Calculated properties

## ordered Ga0.4Al0.6P (space group R3m)
HSEsol results
computed bandgap: 2.06 eV

## Fe3W (space group Pm-3m)
HSE06 hybrid DFT results
computed bandgap: 0.00 eV

## scheelite-type LuVO4, Ti_V, 1/4 substitution
r2SCAN meta-GGA results
net μ_spin per cell: 1 μ_B
largest atomic spin magnetic moment: 0.159 μ_B

## γ-Mg2GeO4
HSE06 hybrid DFT results
computed largest energy gap near the Fermi level: 5.254 eV
computed energy separation between the highest filled and lowest empty states: 5.254 eV
experiment: Mg2GeO4 (spinel, Fd-3m): optical gap = 5.1 eV (film, spectroscopic ellipsometry)

## Mg2CdO3 (space group Cc), (010) surface, 5.0 Å film
r2SCAN meta-GGA results
E_vac − E_CBM: 3.23 eV

## Heusler Ni2MnSn (space group Fm-3m)
GGA-PBEsol results
lattice constant a: 5.962 angstrom
density ρ: 9.123 g/cm³
mean nearest-neighbor separation: 2.582 angstrom
smallest interatomic separation: 2.582 angstrom
experiment: a = 6.053 Å (L21, 298 K)

## BaSr3O4 (space group Pm-3m), S substituting for O (next to 6 Sr), 1 in 16
r2SCAN meta-GGA results
remark: doubtful
substitutional energy: 1.65 eV

## Cs2SrMnBr6 (space group P-3m1)
GGA-PBEsol results
heat of formation: -1.72 eV atom⁻¹

## (100)-oriented CoPt4Cu5 surface (space group P-1), 8.5 Å thick layer
r2SCAN meta-GGA results
workfunction: 4.93 eV

## In5GaP4As2 (space group P-4m2), Ge_In (next to 2 As and 2 P), 1/10 substitution
HSE06 hybrid DFT results
remark: doubtful: it includes the strain energy of another functional's geometry
substitutional energy: 1.49 eV

## (100)-oriented SrPdIn4 surface (space group P2_1/m), 13.2 Å thick layer
r2SCAN meta-GGA results
mean nearest-neighbor separation: 2.873 angstrom
film thickness t from the outermost nuclear positions: 12.04 angstrom
smallest interatomic separation: 2.650 angstrom

## YZr2Ga (space group Cmcm)
HSE12s results
density of states within about 0.2 eV of the Fermi energy: 0.952 states/eV per atom

## MnAgCuAl (space group F-43m)
AM05 results
remark: doubtful
density of states within about 0.4 eV of the Fermi energy: 0.347 states/eV per atom
spin polarisation of the electronic states near the Fermi level: -22.06 %

## AuAg (space group P-3m1)
PBEsol+D3(BJ) results
remark: doubtful: it includes the strain energy of another functional's geometry
heat of formation: 0.02 eV atom⁻¹
experiment: Ag0.5Au0.5 (alloy, Fm-3m): formation enthalpy = -0.95 kcal/mol (solid solution)

## ordered CuBS0.5Se1.5 (space group C2), P_S, 1/4 substitution
mBEEF results
remark: doubtful: the moment doesn't fit the electron count, so bands are partly filled on this k-mesh
net μ_spin per cell: 0.888 μ_B
largest atomic spin magnetic moment: 0.147 μ_B

## Hf3Sn2S7Se3 (space group P3m1), P_Se (site 3 of 3), 1/9 substitution
rVV10 results
remark: doubtful: the moment doesn't fit the electron count, so bands are partly filled on this k-mesh
computed energy separation between the highest filled and lowest empty states: 0.000 eV